DFT results

formula & space group & functional & largest normal-mode wavenumber at the simulation cell's Brillouin-zone center [cm-1] \\
\hline
GaPGeS & P3m1 & rVV10 & 358.6 \\
PtCu & Pmma & MACE-MPA-0 (machine-learned potential) & 209.6 \\